Simulation summary

When RbSbSe2 [C2/c] is calculated with PBE, the mass density is 3.90 g/cm3, the E_compound − E_competing phases is -24 meV/atom and the cohesive energy (E_coh) is 2.89 eV per atom.

We ran PBE on Ta4ReRu3 [R-3m] and found that its mass density is 15.63 g/cm3, its E_compound − E_competing phases is 4 meV/atom, its cohesive energy (E_coh) is 7.91 eV per atom and its N(E_F) is 0.83 per eV per atom.

When LiAu2As [Cmme] is calculated with r²SCAN, the mass density is 8.84 g/cm3, the E_compound − E_competing phases is 48 meV/atom and the cohesive energy (E_coh) is 3.13 eV per atom.

We ran r²SCAN on GdPd [Cmcm] and found that its mass density is 9.58 g/cm3, its E_compound − E_competing phases is -63 meV/atom, its cohesive energy (E_coh) is 4.91 eV per atom and its N(E_F) is 0.66 per eV per atom.